Computed values

## TiRhAs (F-43m, no. 216)
optB88-vdW results
formation energy per atom: -0.85 eV atom⁻¹

## LiSeAsS (Pm, no. 6)
DFT-HSE06 results
calculated band gap: 0.47 eV

## AlB2-type YSi2
DFT (LDA) results
remark: without LO-TO splitting
maximum zone-center phonon frequency (no LO-TO splitting): 429 cm^-1

## PbZn3Se2Te2 (Cm)
PET-OMAD-S (machine-learned potential) results
formation energy per atom: -0.40 eV atom⁻¹

## TiSi2C3 (P3m1, no. 156), biaxially strained by -0.5% in the (10-10) plane
DFT-PBEsol results
lowest ω_opt(Γ) (< 0 if imaginary): 127.0 cm^-1
lattice thermal conductivity (κxx + κyy + κzz)/3 at 300 K: 125.3 W/(m K)
κ_lat ⊥ c at 300 K: 159.2 W/(m K)
κL along the c axis at 300 K: 57.42 W/(m K)
lattice thermal conductivity (κxx + κyy + κzz)/3 at 300 K with one isotope per element: 142.3 W/(m K)

## SC16 GaAs, biaxially strained by +0.75% in the (111) plane
DFT-r2SCAN results
calculated band gap: 0.00 eV
experiment: GaAs (phase not stated): band gap 1.43 eV (low-temperature grown)

## TaAgGe2 (P4/nmm, no. 129)
WC results
average DOS within approximately ±0.2 eV of the Fermi level: 0.328 states/eV per atom

## InGa3Al4As8 (R3m)
DFT-PBEsol results
lowest ω_opt(Γ) (< 0 if imaginary): 29.33 cm^-1
lattice thermal conductivity (κxx + κyy + κzz)/3 at 300 K: 18.30 W/(m K)
κ_lat ⊥ c at 300 K: 21.93 W/(m K)
lattice thermal conductivity (κxx + κyy + κzz)/3 at 300 K with one isotope per element: 18.43 W/(m K)

## MgLaCo2P2 (P-3m1, no. 164)
DFT (LDA) results
volume: 15.0 Å³ per atom

## Sr2CdI6 (C2/m, no. 12)
DFT-HSE06 results
calculated direct gap Eg,dir: 3.302 eV
harmonic mean of the directional hole effective masses: 0.742 m_e

## Ba4SeTe3 (Pmmm)
DFT-r2SCAN results
mass density: 4.969 g cm⁻³
⟨dNN⟩: 3.443 angstrom
cell length a: 4.913 angstrom
cell parameter along the b axis: 6.976 angstrom
unit-cell parameter c: 9.859 angstrom
average Ba-site bond length (6 nearest neighbors): 3.483 angstrom

## CsLiPtF6 (P312, no. 149)
r2SCAN+SOC results
remark: doubtful
electron effective mass m*: 5.20 m_e

## AsTe2 (C2/m, no. 12), [001], [010] shear strain component = +4.5%
PET-OMat-S (machine-learned potential) results
remark: without LO-TO splitting
maximum zone-center phonon frequency (no LO-TO splitting): 207 cm^-1

## Hf3VP4 (P3m1, no. 156)
DFT (LDA) results
formation energy per atom: -1.22 eV atom⁻¹

## Ta2W2Ru (I4/mmm)
MACE-MPA-0 (machine-learned potential) results
volume: 16.4 Å³ per atom

## NaSr2O6I (R-3, no. 148)
DFT-r2SCAN results
volume: 13.5 Å³ per atom